First-principles data

YGaAlN3 (Cm) | r2SCAN (remark: doubtful: it includes the strain energy of another functional's geometry) | energy relative to the Cc order 4.053 meV/atom
ordered Mg0.25Zn0.75O (Pc) | PET-OMat-S+D3(BJ) (machine-learned potential) | energy relative to the Cc order -0.059 meV/atom